Computed values

Calculations on Zn2PCl (No. 122) with r2SCAN meta-GGA yield a Zn–P nearest-neighbor distance of 2.27 Å and a Zn–Cl nearest-neighbor distance of 2.60 Å.
Calculations on KIn3I8 (No. 12) with r2SCAN+rVV10 yield an In–I nearest-neighbor distance of 2.72 Å and a K–I nearest-neighbor distance of 3.57 Å.
Calculations on Ba8PdAs2 (No. 12) with r2SCAN meta-GGA yield a Ba–Pd nearest-neighbor distance of 3.20 Å and a Ba–As nearest-neighbor distance of 3.25 Å.
With r2SCAN meta-GGA, we obtain for CoCu14Ga (No. 38) a distance between nearest copper atoms of 2.51 Å, a Co–Cu nearest-neighbor distance of 2.52 Å and a Co–Ga nearest-neighbor distance of 2.53 Å.
With r2SCAN meta-GGA, we obtain for NiRh3Zn4 (P4/mmm) a Ni–Zn nearest-neighbor distance of 2.50 Å and a Rh–Zn nearest-neighbor distance of 2.56 Å.
With r2SCAN meta-GGA, we obtain for Y4IrSeS2 (P2/m) an Y–Ir nearest-neighbor distance of 2.76 Å, an Y–S nearest-neighbor distance of 2.79 Å and an Y–Se nearest-neighbor distance of 2.89 Å.
With r2SCAN meta-GGA, we obtain for UFe4Al8 (No. 139) a distance between nearest iron atoms of 2.49 Å, a Fe–Al nearest-neighbor distance of 2.53 Å and a U–Al nearest-neighbor distance of 3.02 Å.
Calculations on SrHoInBr6 (No. 163) with r2SCAN+rVV10 yield a Ho–Br nearest-neighbor distance of 2.78 Å, a Sr–Br nearest-neighbor distance of 3.03 Å and an In–Br nearest-neighbor distance of 3.25 Å.
With r2SCAN+rVV10, we obtain for TlHg2InBr8 (No. 2) a Hg–Br nearest-neighbor distance of 2.54 Å, an In–Br nearest-neighbor distance of 2.60 Å and a Tl–Br nearest-neighbor distance of 3.25 Å.
Calculations on Mg2NiIrAs2 (Ibam) with r2SCAN meta-GGA yield a Ni–As nearest-neighbor distance of 2.43 Å, an Ir–As nearest-neighbor distance of 2.57 Å and a Mg–As nearest-neighbor distance of 2.68 Å.
With r2SCAN+U, we obtain for Na3Ni5O10 (No. 2) a Ni–O nearest-neighbor distance of 1.85 Å and a Na–O nearest-neighbor distance of 2.32 Å.
Calculations on Tb6FeSb2 (P-62m) with r2SCAN+rVV10 yield a Tb–Fe nearest-neighbor distance of 2.85 Å and a Tb–Sb nearest-neighbor distance of 3.21 Å.